Computed values

Formula	Case	Theory	Remark	Smallest interatomic distance between non-bonded adsorbate O and surface Ga atoms [Å]	Largest change in N-N bond length on adsorption [Å]	Largest change in N–O bond distance upon adsorption [Å]
N2O adsorbed on the amorphous InGaZnO4 surface carrying 6.9 OH per square nanometre	molecularly adsorbed at 0.86 per nm²	r2SCAN+rVV10	one small patch, and a learned potential made the glass; the surface is metastable, as it has a lower form	2.75	-0.004	0.003